Calculated properties

Task: estimate the rVV10 result for LuSc$_{3}$C$_{2}$F$_{4}$ in Cm.
Answer: ΔH$_{f}$ -2.52 eV per atom

Task: estimate the r2SCAN result for BaPbF$_{6}$ in R$\bar{3}$m.
Answer: static ε$_{r}$ 9.7

Q: What does MACE-MPA-0 (machine-learned potential) give for CsKOsO$_{4}$ in I$\bar{4}$?
A: The bulk elastic modulus is 18 GPa.

Task: estimate the r2SCAN result for Pd$_{2}$InF$_{8}$ in C2/m (-0.5% uniaxial strain parallel to [010]).
Answer: DOS near E$_{F}$ (about ±0.4 eV) 0.226 states/eV per atom, strain energy E$_{s}$ 0.180 meV atom⁻¹ and uniaxial stress (+ tensile, − compressive) -0.655 GPa

Task: estimate the AM05 result for NiAu$_{3}$ in P4/mmm ((001) in-plane biaxial strain of -4.5%).
Answer: DOS near E$_{F}$ (about ±0.2 eV) 0.644 states/eV per atom and mean Fermi velocity ⟨v$_{F}$⟩ 4.996 10⁵ m/s

Task: estimate the SOGGA result for CdHg$_{2}$STe$_{2}$ in C222.
Answer: ΔH$_{f}$ -0.12 eV per atom

Task: estimate the r2SCAN-L result for YZrAs in P4/nmm.
Answer: DOS near E$_{F}$ (about ±0.2 eV) 0.860 states/eV per atom

Q: What does r2SCAN give for TaNbCu3In3 in P4mm (remark: without LO-TO splitting)?
A: The highest Γ-point phonon frequency is 225 cm⁻¹.

Task: estimate the PET-OMat-S (machine-learned potential) result for Cs$_{2}$Ac$_{2}$SeS$_{3}$ in Pm.
Answer: mean atomic volume 36.4 Å^3/atom

Q: What does HSE06 give for CaIn$_{4}$Sb$_{2}$ in C2/m?
A: The mean atomic volume is 27.5 Å^3/atom.

Task: estimate the r2SCAN result for In$_{3}$Ga$_{2}$P$_{2}$Sb$_{3}$ in C2 (biaxially strained by +1.6% in the (010) plane, cell otherwise fixed) (remark: without LO-TO splitting).
Answer: highest Γ-point phonon frequency 316 cm⁻¹

Q: What does PBEsol give for Ta$_{4}$SnC$_{2}$As in P$\bar{6}$m2?
A: The bulk elastic modulus is 205 GPa.

Task: estimate the HSE06 result for ZrNbGe$_{2}$Sb$_{2}$ in P4mm.
Answer: DOS near E$_{F}$ (about ±0.2 eV) 0.233 states/eV per atom, polycrystalline shear modulus in the Voigt-Reuss-Hill approximation 92.75 GPa, modulus of elasticity (Hill average) 222.5 GPa, elastic tensor component C$_{11}$ 220.0 GPa, elastic tensor component C$_{12}$ 72.51 GPa and elastic tensor component C$_{13}$ 66.36 GPa

Q: What does HSE06 give for NbVMo$_{2}$ in F$\bar{4}$3m?
A: The DOS near E$_{F}$ (about ±0.2 eV) is 0.654 states/eV per atom, the mean Fermi velocity ⟨v$_{F}$⟩ is 7.014 10⁵ m/s, the polycrystalline shear modulus in the Voigt-Reuss-Hill approximation is 45.85 GPa, the modulus of elasticity (Hill average) is 129.4 GPa, the elastic tensor component C$_{11}$ is 399.8 GPa and the elastic tensor component C$_{12}$ is 165.0 GPa.

Task: estimate the SOGGA11 result for ordered Cd$_{0.5}$Hg$_{0.5}$S in Pmc2$_{1}$.
Answer: ΔH$_{f}$ -0.38 eV per atom

Task: estimate the HSE06 result for MnFeNiGa in Imm2.
Answer: DOS near E$_{F}$ (about ±0.4 eV) 0.349 states/eV per atom, spin polarization P close to the Fermi level -23.58 % and maximum site-projected spin moment 4.007 μB